Calculated properties

Calculations on an O atom (bonded to 1 In, 1 Ga and 1 Zn at 1.80 to 2.11 Å) in amorphous InGaZnO4 of low density (5.24 g/cm³) (defect-free, quenched sample 4) with r²SCAN (remark: such values missed their lab check; a learned potential made the glass) yield an electric quadrupole coupling constant C_Q of the O-17 nucleus of 4.73 MHz and an EFG asymmetry parameter η of 0.48.